DFT results

With r²SCAN with independent particles and HSE06's gap, at 589 nm, we obtain for rhombohedral Eu1 F6 Si1 (space group #166) (gap: HSE06, wavelength: 589, thickness: 500) a real part of the refractive index at 589 nm (provided the direct gap exceeds the photon energy) of 1.50 and a refractive-index anisotropy Δn at 589 nm (when below the direct energy gap) of 0.017.